According to DFT-PBEsol, a neutral Tl vacancy in Li2ThTl2S4 (C2/m) (36-atom cell, from the pure elements) has a defect formation enthalpy ΔHf of 1.68 eV. According to r²SCAN+SOC, a neutral Pt-on-Au antisite in AuCa2Pt (Amm2, #38) (24-atom supercell, elemental reference states) has a defect formation enthalpy ΔHf of -0.11 eV. At the DFT-r2SCAN level, the neutral Sr vacancy in Ag2Au3Sr (P6/mmm, #191) (36-atom supercell, elemental reference states) (remark: doubtful) shows a defect formation enthalpy ΔHf of 2.50 eV. At the DFT-PBEsol level, the neutral Cu vacancy in CuPt5 (Cmmm, #65) (36-atom supercell, Pt-rich conditions) shows a defect formation enthalpy ΔHf of 0.87 eV. According to r²SCAN+SOC, a neutral Te-on-Se antisite (site 2 of 2) in ordered CdS0.4Se0.4Te0.2 (P1, #1) (30-atom supercell, elemental reference states) (remark: doubtful: it includes the strain energy of another functional's geometry) has a defect formation enthalpy ΔHf of 0.53 eV. According to DFT (LDA), the neutral Si vacancy (next to 4 Si, 1 Ti and 3 V) in Si4TiV (C2/m, #12) (36-atom supercell, elemental reference states) (remark: doubtful: it includes the strain energy of another functional's geometry) has a defect formation enthalpy ΔHf of 0.55 eV. At the r²SCAN+rVV10 level, the neutral P vacancy (site 2 of 5) in ordered In0.875Ga0.125P0.625As0.375 (P3m1, #156) (48-atom supercell, elemental reference states) shows a defect formation enthalpy ΔHf of 2.90 eV. According to MACE-MPA-0 (machine-learned potential), the neutral N vacancy (next to 2 Mg, 2 Sc and 1 Sn) in MgN4Sc2Sn (Pmm2, #25) (32-atom supercell, elemental reference states) has a defect formation enthalpy ΔHf of 1.39 eV. At the DFT-PBEsol level, the neutral Ga vacancy (site 4 of 4) in ordered In0.375Ga0.625P0.25As0.75 (C2, #5) (32-atom supercell, elemental reference states) shows a defect formation enthalpy ΔHf of 3.18 eV. According to DFT (LDA), the neutral Ga vacancy (site 6 of 6) in Ga6NP5 (P3m1, #156) (48-atom supercell, elemental reference states) (remark: doubtful: it includes the strain energy of another functional's geometry) has a defect formation enthalpy ΔHf of 3.93 eV. At the DFT-HSE06 level, a neutral In-on-Al antisite (site 1 of 2) in ordered YIn1.5Al1.5N4 (P-4, #81) (32-atom supercell, elemental reference states) shows a defect formation enthalpy ΔHf of 3.14 eV. At the DFT-HSE06 level, a neutral Sc-on-Pd antisite in Sc2Pd2Sn (R-3m) (35-atom cell, from the pure elements) (remark: doubtful: it includes the strain energy of another functional's geometry) shows a defect formation enthalpy ΔHf of 2.35 eV. According to DFT-r2SCAN, a neutral Co vacancy in Co4InSe8 (F-43m) (26-atom cell, from the pure elements) has a defect formation enthalpy ΔHf of 2.48 eV. According to DFT (LDA), the neutral Sn vacancy in Ni2SnZr2 (P42/mnm, #136) (40-atom supercell, elemental reference states) (remark: doubtful: it includes the strain energy of another functional's geometry) has a defect formation enthalpy ΔHf of 3.70 eV. At the DFT-HSE06 level, a neutral Ru-on-Yb antisite in P2Ru2Yb (I4/mmm, #139) (25-atom supercell, elemental reference states) (remark: doubtful: it includes the strain energy of another functional's geometry) shows a defect formation enthalpy ΔHf of 3.60 eV. At the DFT-r2SCAN level, neutral interstitial La in IrLa6O12 (R-3, #148) (38-atom supercell, elemental reference states) (remark: doubtful: the run may have ended in a false, metastable or unconverged electronic or spin state) shows a defect formation enthalpy ΔHf of -3.61 eV.